Computed values

r²SCAN+rVV10 gives titanite-type CaGe₂O₅ (C2/c, monoclinic) a calculated Kane energy of the transition across the least direct gap of 0.00 eV.

r²SCAN+rVV10 gives triclinic Re₂Se₃S (P1̄, triclinic) (gap: HSE06, wavelength: 589, thickness: 500) a calculated Kane energy of the transition across the least direct gap of 0.20 eV.

r²SCAN+rVV10 predicts that hexagonal KZnAs (P6₃/mmc, hexagonal) has a calculated Kane energy of the transition across the least direct gap of 8.52 eV.

DFT (r2SCAN) predicts that triclinic Ag₂Mo₂O₇ has a calculated Kane energy of the transition across the least direct gap of 0.00 eV.

r²SCAN+rVV10 predicts that monoclinic ThTiBr₈ (Cm, monoclinic) has a calculated Kane energy of the transition across the least direct gap of 0.01 eV.

DFT (r2SCAN) gives tetragonal CsBrF (I4/mmm, tetragonal) (gap: HSE06, wavelength: 589, thickness: 500) a calculated Kane energy of the transition across the least direct gap of 0.02 eV.

r²SCAN+rVV10 gives tetragonal Be₁₀P₂Se₇ (I4̄m2, tetragonal) a calculated Kane energy of the transition across the least direct gap of 1.17 eV.

DFT (r2SCAN) gives Li2AlO2F (P-3m1) (gap: HSE06, wavelength: 589, thickness: 500) a calculated Kane energy of the transition across the least direct gap of 8.56 eV.

DFT (r2SCAN) gives NbSe2Cl2 (C2/m) (gap: HSE06, wavelength: 589, thickness: 500) a calculated Kane energy of the transition across the least direct gap of 0.05 eV.

r²SCAN+D4 predicts that α-ZrNBr has a calculated Kane energy of the transition across the least direct gap of 1.68 eV and a calculated height of the onset of absorption above the band gap of 0.01 eV.

DFT (r2SCAN) gives SnS (P21/m) (gap: HSE06, wavelength: 589, thickness: 500) a calculated Kane energy of the transition across the least direct gap of 1.48 eV.

r²SCAN+rVV10 predicts that trigonal Si₂ICl (P3m1, trigonal) has a calculated Kane energy of the transition across the least direct gap of 0.24 eV.

DFT (r2SCAN) predicts that tetragonal CsLuO₂ (I4̄2d, tetragonal) (gap: HSE06, wavelength: 589, thickness: 500) has a calculated Kane energy of the transition across the least direct gap of 0.00 eV.

DFT (r2SCAN) predicts that tetragonal Na₁₃C₄F₁₂ (P4/mmm, tetragonal) has a calculated Kane energy of the transition across the least direct gap of 0.00 eV.

DFT (r2SCAN) predicts that Ca3AsH3 (Pm-3m) has a calculated Kane energy of the transition across the least direct gap of 1.43 eV and a calculated height of the onset of absorption above the band gap of 0.50 eV.

r²SCAN+rVV10 predicts that tetragonal KInTe₂ (I4/mcm, tetragonal) has a calculated Kane energy of the transition across the least direct gap of 0.00 eV.

DFT (r2SCAN) predicts that pyrochlore Y2Ti2O7 (Fd-3m) has a calculated Kane energy of the transition across the least direct gap of 1.78 eV.

DFT (r2SCAN) predicts that rhombohedral Sr₂AsCl (R3̄m, rhombohedral) has a calculated Kane energy of the transition across the least direct gap of 2.00 eV and a calculated height of the onset of absorption above the band gap of 0.12 eV.

r²SCAN+rVV10 gives orthorhombic K₂SnS₃ (Cmc2₁, orthorhombic) (gap: HSE06, wavelength: 589, thickness: 500) a calculated Kane energy of the transition across the least direct gap of 0.00 eV.

r²SCAN+rVV10 predicts that orthorhombic MgSnSeBr₂ (Cmcm, orthorhombic) has a calculated Kane energy of the transition across the least direct gap of 1.10 eV.

r²SCAN+rVV10 predicts that K2SrP6 (P6/mmm) has a calculated Kane energy of the transition across the least direct gap of 0.01 eV.

DFT (r2SCAN) gives NaSbO2 (C2/c) a calculated Kane energy of the transition across the least direct gap of 0.00 eV.

r²SCAN+rVV10 gives defect chalcopyrite CdIn₂Te₄ (I4̄, tetragonal) a calculated Kane energy of the transition across the least direct gap of 7.40 eV and a calculated height of the onset of absorption above the band gap of 0.08 eV.

DFT (r2SCAN) gives monoclinic Cd₃(SeO₃)₂(SeO₄) (P2₁, monoclinic) a calculated Kane energy of the transition across the least direct gap of 0.02 eV.